{"formula": "SmZn2Ga2", "sg": "#139", "xc": "the free ion's multiplets", "free f ion's effective moment at 300 K [μB]": 1.6}
{"formula": "YbSbO4", "sg": "#141", "xc": "the free ion's multiplets", "free f ion's effective moment at 300 K [μB]": 4.5}
{"formula": "SrSm3C", "sg": "Pm-3m", "xc": "the free ion's multiplets", "free f ion's effective moment at 300 K [μB]": 1.6}
{"formula": "YbBiO4", "sg": "#13", "xc": "the free ion's multiplets", "free f ion's effective moment at 300 K [μB]": 4.5}
{"formula": "RbSmTe2", "sg": "#166", "xc": "the free ion's multiplets", "free f ion's effective moment at 300 K [μB]": 1.6}
{"formula": "Sm2O3", "sg": "C2/m", "xc": "the free ion's multiplets", "free f ion's effective moment at 300 K [μB]": 1.6}
{"formula": "Sm7Hg6Si2", "sg": "#10", "xc": "the free ion's multiplets", "free f ion's effective moment at 300 K [μB]": 1.6}
{"formula": "KEuTi2O6", "sg": "#8", "xc": "the free ion's multiplets", "free f ion's effective moment at 300 K [μB]": 3.1}
{"formula": "EuSi(PO4)2", "sg": "#147", "xc": "the free ion's multiplets", "free f ion's effective moment at 300 K [μB]": 7.9}
{"formula": "EuLuO2(OH)2", "sg": "P21/m", "xc": "the free ion's multiplets", "free f ion's effective moment at 300 K [μB]": 3.1}
{"formula": "Sm5Bi3", "sg": "#193", "xc": "the free ion's multiplets", "free f ion's effective moment at 300 K [μB]": 1.6}
{"formula": "Sm5Ge3C", "sg": "P63/mcm", "xc": "the free ion's multiplets", "free f ion's effective moment at 300 K [μB]": 1.6}
{"formula": "β-YbBO3", "xc": "the free ion's multiplets", "free f ion's effective moment at 300 K [μB]": 4.5}
{"formula": "EuSbO4", "sg": "#13", "xc": "the free ion's multiplets", "free f ion's effective moment at 300 K [μB]": 3.1}
{"formula": "YbAsO4", "sg": "#141", "xc": "the free ion's multiplets", "free f ion's effective moment at 300 K [μB]": 4.5}
{"formula": "YbP2O4Cl", "sg": "#74", "xc": "the free ion's multiplets", "free f ion's effective moment at 300 K [μB]": 4.5}
{"formula": "Li5Nd3C2", "sg": "P4/mmm", "xc": "the free ion's multiplets", "free f ion's effective moment at 300 K [μB]": 3.7}
{"formula": "AgErS2", "sg": "#109", "xc": "the free ion's multiplets", "free f ion's effective moment at 300 K [μB]": 9.6}